Calculated properties

Within PBEsol on HSE06 geometries, substitutional germanium paired with chromium at an interstitial site in Si-I (charge +1, spin 5/2, about C2v symmetry, nucleus: Si with 4 Si at 2.33 to 2.42 Å and 1 Cr at 2.47 Å, 2.47 Å from the atom with the most spin, mean of 2 alike) (remark: the isotropic part lacks core polarization) is found to have an A_iso(²⁹Si) of 4.25 MHz and a ²⁹Si anisotropic hyperfine parameter b (with A∥ = a + 2b) of 1.12 MHz.
A substitutional manganese impurity at the silicon site in 4H-SiC (space group P6₃mc, No. 186) (4H polytype, charge -2, spin 5/2, on the hexagonal site of Si, about C3v symmetry, nucleus: Si with 4 C at 1.82 to 1.90 Å, 3.08 Å from the atom with the most spin, mean of 3 alike) was studied in DD-PBE0 on HSE06 geometries (remark: the isotropic part lacks core polarization), where its A_iso(²⁹Si) equals -5.12 MHz and its ²⁹Si anisotropic hyperfine parameter b (with A∥ = a + 2b) equals -0.47 MHz.
Within r²SCAN on HSE06 geometries, a substitutional boron impurity at the germanium site paired with a vacancy on the silicon sublattice in zinc blende Si₀.₅Ge₀.₅ (an ordered alloy, charge -1, spin 1, about C3v symmetry, nucleus: Si with 4 Ge at 2.40 to 2.41 Å, 6.2 Å from the atom with the most spin, mean of 6 alike) (remark: the ground state is unsure; the isotropic part lacks core polarization) is found to have an A_iso(²⁹Si) of -6.62 MHz and a ²⁹Si anisotropic hyperfine parameter b (with A∥ = a + 2b) of -1.20 MHz.
Within PBEsol on HSE06 geometries, a substitutional iron impurity at the silicon site in β-Si₃N₄ (charge 0, spin 2, about Cs symmetry, nucleus: Si with 4 N at 1.71 to 1.74 Å, 3.08 Å from the atom with the most spin, mean of 6 alike) (remark: the ground state is unsure; the isotropic part lacks core polarization) is found to have an A_iso(²⁹Si) of -4.69 MHz and a ²⁹Si anisotropic hyperfine parameter b (with A∥ = a + 2b) of -0.69 MHz.